Simulation summary

crystal  system  method  remark  log10 of the net rate per site in s⁻¹, ignoring competing reactions (150 °C)  log10 of the net rate per site in s⁻¹, ignoring competing reactions (250 °C)  log10 of the net rate per site in s⁻¹, ignoring competing reactions (350 °C)
a-SiO2 (4.1 OH/nm²)  reaction [C7H17NO2Si]H* + Hf(NMe2)4 → [C7H17NO2Si]Hf(NMe2)3* + HNMe2 (Hf(NMe2)4 = tetrakis(dimethylamido)hafnium) at a full inhibitor layer of (3-aminopropyl)triethoxysilane (bound by APTES + H* → SiC7H18NO2* + C2H6O; 1.4 per nm²), less one molecule per cell,, 1.45 nm² surface unit cell, gas-phase pressure of 10 Pa  transition-state theory on ωB97M-V//r²SCAN+rVV10  not checked against measurements; one patch of a glass that a learned potential made; other bonds change too; the slab has a lower form; with estimated vibrations  -2.4  -2.9  -3.3